Calculated properties

Compound & Space group & Case & Theory & Result & observed \\
\hline
Zn₅SeS₄ & #119 & - & r2SCAN & ion-clamped dielectric constant (r²SCAN) 5.61 & - \\
alpha-germanium monotelluride & #160 & - & rev-vdW-DF2 & density ρ 6.03 g/cm3; formation energy ΔEcp relative to the most competing phases -52 meV per atom & density = 6.14 g/cm³ \\
Nb₂SbS₁₀ & #18 & - & HSE06 & assured hole density-of-states effective mass (HSE06) 6.04 m_0; in-plane averaged mh* at the HSE06 level 2.75 m_0 & - \\
SrMg₅Sb₄ & #164 & temperature: 300 & Boltzmann equation in the hybrid HSE06 & direction-averaged lattice thermal conductivity κ_lat at 300 K from the HSE06 phonon BTE 1.26 W/m·K; HSE06-BTE phonon thermal conductivity at 300 K, minimised over all directions 1.23 W/m·K; lattice thermal conductivity anisotropy ratio κ_max/κ_min at 300 K (BTE, HSE06) 1.06; average phonon linewidth as a percentage of frequency at 300 K from a BTE calculation at the HSE06 level 4.94 %; κC/(κP + κC) at 300 K (phonon BTE, HSE06) 14.98 % & - \\
Pb₃Bi & #221 & - & r²SCAN+rVV10 & calculated electronic band gap 0.00 eV & - \\
BaAg₂SiS₄ & #121 & (211) surface plane & r²SCAN+rVV10 & specific surface energy 0.65 J/m2 & - \\
Cu2ZnSiSe2S2 & Pc & temperature: 300 & r2SCAN & phonon thermal conductivity along the c axis at 300 K from r2SCAN Boltzmann transport calculations 4.75 W/m·K & - \\
Ba₂GeP₂ & #14 & - & HSE06 & κ_lat (a axis, 300 K, HSE06 BTE) 1.71 W/m·K; lattice thermal conductivity along the b axis at 300 K from the Boltzmann transport equation with HSE06 1.77 W/m·K; lattice thermal conductivity along the c axis at 300 K (BTE, HSE06) 1.89 W/m·K; Λ50 at 300 K (phonon BTE, HSE06) 33.1 nm; orientation-averaged phonon thermal conductivity at 300 K excluding phonon-isotope scattering (BTE with the HSE06 hybrid functional) 1.81 W/m·K; fractional four-phonon scattering rate Γ4/Γ_tot of heat-carrying phonons at 300 K from the HSE06 Boltzmann transport equation (BTE) 6.0 % & - \\
Sr₂Zn₂GaSi & #69 & - & r²SCAN+rVV10 & formation energy from the elements -0.42 eV/atom & - \\
Sc₃N₂S & #194 & (10-12) surface plane & r²SCAN+rVV10 & specific surface energy 1.80 J/m2 & - \\
BiAl2Se4 & P4/nnc & (211) surface & r²SCAN+rVV10 & specific surface energy 0.48 J/m2 & - \\
Y₃Ag₂Ga₉ & #71 & - & r2SCAN & calculated electronic band gap 0.00 eV & - \\
gamma-sulfur trioxide trimer & - & (110) surface plane & r²SCAN+rVV10 & specific surface energy 0.12 J/m2 & - \\
pyroxene-type BiGaO₃ & - & - & Boltzmann equation in r²SCAN+rVV10 & relative coherence contribution to the lattice thermal conductivity at 300 K (BTE, r2SCAN) 15.90 %; lattice thermal conductivity anisotropy κ_max/κ_min at 300 K (dispersion-corrected r2SCAN) 1.96; lattice thermal conductivity along the least conductive direction at 300 K (dispersion-corrected r2SCAN) 1.91 W/m·K; mode-averaged phonon linewidth normalized by frequency at 300 K in r2SCAN with van der Waals corrections 2.9 %; κl,avg (300 K, phonon BTE, r2SCAN) 2.97 W/m·K & - \\
In₁₁S₁₆ & #115 & (111) surface plane & r²SCAN+rVV10 & specific surface energy 0.50 J/m2 & - \\
Co₇Al₃ & #123 & (110) surface plane & r2SCAN & specific surface energy 2.28 J/m2 & - \\
SrRhP & P213 & - & r2SCAN & root mean square Fermi velocity 4.70 10⁵ m/s; plasma frequency along the a axis 2.43 eV; ωp (E ∥ b) 2.43 eV; plasma frequency ωp along c 2.43 eV & - \\
strontium diazenide & #139 & - & r²SCAN+rVV10 & density ρ 4.21 g/cm3; formation energy ΔEcp relative to the most competing phases -204 meV per atom; cohesive energy of the solid 4.58 eV/atom; DOS at EF 0.06 per eV per atom & - \\
ilmenite-type magnesium metastannate & #148 & - & HSE06 with spin-orbit coupling where it matters, at 300 K & electron density-of-states effective mass (HSE06) 0.32 m_0 & - \\
Ru₃Ir₇ & #12 & - & r2SCAN & modulus of rigidity 247 GPa; Young's modulus E 606 GPa & - \\
Ca₂Tl₂N & #164 & - & rev-vdW-DF2 & magnetic moment 0.00 μB per atom & - \\
vanadium ditelluride & #164 & - & r2SCAN & C* (CIE L*C*h) 6; L* 69; CIELAB a* 4; b* value 4; lowest of the three principal plasma energies 1.67 eV; second-largest principal plasma energy ħω_p as a fraction of the largest 0.72 & - \\
SrMgPd & Pnma & - & r2SCAN & hyperbolic bandwidth 0.00 eV; C* (CIE L*C*h) 8; L* 83; CIELAB a* 0.00; b* value 8; lowest of the three principal plasma energies 3.53 eV & - \\
ReAl & #129 & - & the bands' velocities (r²SCAN, with PBEsol's spin-orbit correction) & r2SCAN plasma energy including any spin-orbit correction 1.94 eV & - \\